[GGA-PBEsol] NiCu7 [Fm-3m], +1% biaxial strain in the (001) plane: electronic density of states near the Fermi level (within about 0.2 eV) = 0.324 states/eV per atom, energy difference ΔE with respect to the unstrained lattice = 0.867 meV/atom, average of the two in-plane principal stresses (tension taken as positive) = 1.349 GPa
[r²SCAN+rVV10] MoPtS2Te2 [P3m1]: electronic density of states near the Fermi level (within about 0.2 eV) = 0.491 states/eV per atom
[GGA-PBE] Pd3La3TlGa2 [P3], on the lattice of Mg3La3TlGa2: electronic density of states near the Fermi level (within about 0.2 eV) = 0.986 states/eV per atom
[RPBE] yttrium thallium phosphide Y2TlP3 [P-6m2]: electronic density of states near the Fermi level (within about 0.2 eV) = 0.274 states/eV per atom
[GGA-PBEsol] NbCu3S2Te2 [Cmm2] (remark: doubtful): electronic density of states near the Fermi level (within about 0.2 eV) = 0.122 states/eV per atom
[PBE+D3] La5N4As [C2/m]: electronic density of states near the Fermi level (within about 0.2 eV) = 0.124 states/eV per atom
[DFT-LDA] AlGeSiO6 [P2], +1.6% biaxial strain parallel to (001): electronic density of states near the Fermi level (within about 0.2 eV) = 0.735 states/eV per atom, energy difference ΔE with respect to the unstrained lattice = 2.423 meV/atom, average of the two in-plane principal stresses (tension taken as positive) = 1.634 GPa
[WC] rock-salt CdTe [Fm-3m]: electronic density of states near the Fermi level (within about 0.2 eV) = 0.411 states/eV per atom, average Fermi velocity = 5.807 10⁵ m/s
[GGA-PBEsol] tungsten titanium germanide WTiGe2 [Pmm2], -1.5% uniaxial deformation along [001]: electronic density of states near the Fermi level (within about 0.2 eV) = 0.406 states/eV per atom, average Fermi velocity = 5.935 10⁵ m/s, energy difference ΔE with respect to the unstrained lattice = 1.867 meV/atom, applied uniaxial stress (σ > 0 for tension) = -2.628 GPa
[GGA-PBEsol] InSbS4 [Cmmm], at 2 GPa (remark: doubtful): electronic density of states near the Fermi level (within about 0.2 eV) = 0.199 states/eV per atom
[GGA-PBE] Hg2PbSe2Te [Immm]: electronic density of states near the Fermi level (within about 0.2 eV) = 0.316 states/eV per atom
[GGA-PBE] tungsten ruthenium phosphide WRuP2 [Pmn2_1], shear strain of +3% between the [100] and [001] directions: electronic density of states near the Fermi level (within about 0.2 eV) = 0.612 states/eV per atom
[r²SCAN] tantalum tungsten nitride TaW3N4 [Amm2], (001) biaxial strain, ε∥ = +2%, ε⊥ = 0: electronic density of states near the Fermi level (within about 0.2 eV) = 0.454 states/eV per atom, energy difference ΔE with respect to the unstrained lattice = 23.48 meV/atom, average of the two in-plane principal stresses (tension taken as positive) = 17.60 GPa
[rev-vdW-DF2] NbMoS3Se [P3m1]: electronic density of states near the Fermi level (within about 0.2 eV) = 0.466 states/eV per atom
[GGA-PBE] RhPtCu6 [P-6m2], +1% biaxial strain in the (10-10) plane: electronic density of states near the Fermi level (within about 0.2 eV) = 0.576 states/eV per atom, energy difference ΔE with respect to the unstrained lattice = 1.264 meV/atom, average of the two in-plane principal stresses (tension taken as positive) = 1.654 GPa
[GGA-PBE] L21 GaMnNi2, -0.5% biaxial strain parallel to (001): electronic density of states near the Fermi level (within about 0.2 eV) = 0.694 states/eV per atom, average Fermi velocity = 4.168 10⁵ m/s, spin polarization near the Fermi level = -32.89 %, largest local magnetic moment (spin contribution) = 3.299 μ_B, energy difference ΔE with respect to the unstrained lattice = -0.033 meV/atom, average of the two in-plane principal stresses (tension taken as positive) = 0.043 GPa; vs measured: GaMnNi2 (Fm-3m): ordered moment 2.27 μB (for Mn, 230 K, Mn on Mn site)
[GGA-PBE] ZrTe2, sheet, -0.5% uniaxial strain along a shortest lattice vector: electronic density of states near the Fermi level (within about 0.2 eV) = 0.335 states/eV per atom
[RPBE] niobium tantalum silicide NbTa2Si6 [C222], keeping the NbV2Si6 lattice: electronic density of states near the Fermi level (within about 0.2 eV) = 0.353 states/eV per atom
[r²SCAN+rVV10] intermetallic IrNi [Cmmm]: electronic density of states near the Fermi level (within about 0.2 eV) = 1.599 states/eV per atom, average Fermi velocity = 3.231 10⁵ m/s
[DFT-LDA] lead mercury selenide Pb3HgSe4 [R3m], keeping the Cd3HgSe4 lattice (remark: doubtful): electronic density of states near the Fermi level (within about 0.2 eV) = 0.299 states/eV per atom
[GGA-PBEsol] magnesium cobalt oxide Mg2Co3O5 [Imm2]: electronic density of states near the Fermi level (within about 0.2 eV) = 0.587 states/eV per atom, spin polarization near the Fermi level = -80.11 %, largest local magnetic moment (spin contribution) = 2.532 μ_B
[GGA-PBE] ZnHgOS [P3m1]: electronic density of states near the Fermi level (within about 0.2 eV) = 0.171 states/eV per atom, average Fermi velocity = 1.902 10⁵ m/s
[rev-vdW-DF2] Al2WMo [C2/m], +1% biaxial strain in the (001) plane: electronic density of states near the Fermi level (within about 0.2 eV) = 0.515 states/eV per atom, average Fermi velocity = 6.339 10⁵ m/s
[PBE+D3(BJ)] Sn3SSe5 [P3m1], keeping the Pt3SSe5 lattice: electronic density of states near the Fermi level (within about 0.2 eV) = 0.253 states/eV per atom